First-principles data

An In atom (bonded to 6 O; 3.49 Å from the defect) at an O vacancy holding two H (charge 0; as two H on metals; the missing O was bonded to 4 In; nearest metals In at 2.1 Å, In at 2.2 Å, In at 2.6 Å, In at 2.6 Å and In at 3.5 Å) in amorphous In-Ga oxide (In:Ga = 2:1) was studied in LAK on r2SCAN geometries (remark: such values missed their lab check, which had only other elements; a learned potential made the glass), where its ¹¹⁵In quadrupole coupling C_Q (eQV_zz/h) equals -86 MHz. Within LAK on r2SCAN geometries, an In atom (bonded to 6 O; 3.43 Å from the defect) at an O vacancy (charge +2; the missing O was bonded to 4 In; nearest metals In at 2.3 Å, In at 2.5 Å, In at 2.5 Å, In at 2.6 Å and In at 3.1 Å) in amorphous In2O3 (remark: such values missed their lab check, which had only other elements; a learned potential made the glass) is found to have a ¹¹⁵In quadrupole coupling C_Q (eQV_zz/h) of 231 MHz. An In atom (bonded to 5 O at 2.09 to 2.19 Å) in a-In-Zn-O (cation ratio In:Zn = 2:1) (undefected host, quenched structure no. 1) was studied in r²SCAN (remark: such values missed their lab check, which had only other elements; a learned potential made the glass; the sign means little, as η is near 1), where its ¹¹⁵In quadrupole coupling C_Q (eQV_zz/h) equals -244 MHz and its electric-field-gradient (EFG) asymmetry η equals 0.91. An In atom (bonded to 5 O at 2.02 to 2.22 Å) in a-In-Ga-O (cation ratio In:Ga = 1:1) (undefected host, quenched structure no. 3) was studied in r²SCAN (remark: such values missed their lab check, which had only other elements; a learned potential made the glass), where its ¹¹⁵In quadrupole coupling C_Q (eQV_zz/h) equals -311 MHz and its electric-field-gradient (EFG) asymmetry η equals 0.50. Within LAK on r2SCAN geometries, an In atom (bonded to 5 O; 3.99 Å from the defect) at an O vacancy holding two H (charge +2; as one H on metal and a hydroxyl; the missing O was bonded to 2 In and 2 Zn; nearest metals Zn at 1.9 Å, Zn at 2.0 Å, In at 2.3 Å, In at 2.7 Å and Ga at 3.5 Å) in underdense amorphous InGaZnO4 of density 5.24 g/cm³ (remark: such values missed their lab check, which had only other elements; a learned potential made the glass) is found to have a ¹¹⁵In quadrupole coupling C_Q (eQV_zz/h) of 276 MHz. Within r²SCAN, an In atom (bonded to 4 O; 3.05 Å from the defect) at interstitial H (charge -1; as H on metal; nearest metals Zn at 1.7 Å, Zn at 1.7 Å, Zn at 2.6 Å, In at 3.0 Å and Zn at 3.1 Å) in a-In-Zn-O (cation ratio In:Zn = 1:3) (remark: such values missed their lab check, which had only other elements; a learned potential made the glass; usually not the lowest form at this charge; includes a lasting rearrangement of the glass) is found to have a ¹¹⁵In quadrupole coupling C_Q (eQV_zz/h) of 128 MHz and an electric-field-gradient (EFG) asymmetry η of 0.23. An In atom (bonded to 5 O at 2.04 to 2.30 Å) in amorphous In-Ga-Zn-O (In:Ga:Zn = 5:1:6) (undefected host, quenched structure no. 4) was studied in r²SCAN (remark: such values missed their lab check, which had only other elements; a learned potential made the glass; the sign means little, as η is near 1), where its ¹¹⁵In quadrupole coupling C_Q (eQV_zz/h) equals -160 MHz and its electric-field-gradient (EFG) asymmetry η equals 0.93. An In atom (bonded to 5 O; 3.52 Å from the defect) at interstitial H (charge -1; as a hydroxyl; nearest metals In at 2.3 Å, Zn at 2.4 Å, In at 2.6 Å, In at 2.7 Å and In at 3.4 Å) in amorphous In-Ga-Zn oxide (In:Ga:Zn = 4:1:1) was studied in r²SCAN (remark: such values missed their lab check, which had only other elements; a learned potential made the glass; it may ionize in a larger cell; metals trap two of the electrons, and in HSE06 such forms are almost never as stable as charge +1; includes a lasting rearrangement of the glass), where its ¹¹⁵In quadrupole coupling C_Q (eQV_zz/h) equals -104 MHz and its electric-field-gradient (EFG) asymmetry η equals 0.75. An In atom (with a share of the trapped electrons; neighbours O at 2.15, 2.18, 2.18 and 2.23 Å; nearest metal Ga at 2.99 Å; 2.12 Å from the defect) at an O vacancy (charge 0; the missing O was bonded to 2 In, 1 Ga and 1 Zn; nearest metals Ga at 1.8 Å, In at 2.1 Å, In at 2.1 Å, Zn at 2.5 Å and Ga at 3.5 Å) in amorphous In-Ga-Zn-O (In:Ga:Zn = 5:1:3) was studied in LAK on r2SCAN geometries (remark: such values missed their lab check, which had only other elements; a learned potential made the glass), where its ¹¹⁵In quadrupole coupling C_Q (eQV_zz/h) equals 234 MHz and its electric-field-gradient (EFG) asymmetry η equals 0.39. An In atom (bonded to 6 O at 2.12 to 2.45 Å) in amorphous In-Ga-Zn-O (In:Ga:Zn = 3:1:1) (undefected host, quenched structure no. 2) was studied in r2SCAN with semicore states (remark: such values missed their lab check, which had only other elements; a learned potential made the glass; the sign means little, as η is near 1), where its ¹¹⁵In quadrupole coupling C_Q (eQV_zz/h) equals -199 MHz. An In atom (bonded to 6 O; 2.92 Å from the defect) at interstitial H (charge -1; as a hydroxyl; nearest metals In at 2.5 Å, In at 2.7 Å, Zn at 2.8 Å, Zn at 2.8 Å and In at 2.9 Å) in amorphous In-Ga-Zn-O (In:Ga:Zn = 2:1:1) was studied in LAK on r2SCAN geometries (remark: such values missed their lab check, which had only other elements; a learned potential made the glass; the structure isn't a minimum in HSE06; metals trap two of the electrons, and in HSE06 such forms are almost never as stable as charge +1; includes a lasting rearrangement of the glass; the sign means little, as η is near 1), where its ¹¹⁵In quadrupole coupling C_Q (eQV_zz/h) equals 89 MHz. An In atom (bonded to 6 O at 2.11 to 2.61 Å) in a-In-Ga-O (cation ratio In:Ga = 3:1) (undefected host, quenched structure no. 4) was studied in HSE06 on r2SCAN geometries (remark: such values missed their lab check, which had only other elements; a learned potential made the glass), where its ¹¹⁵In quadrupole coupling C_Q (eQV_zz/h) equals 277 MHz.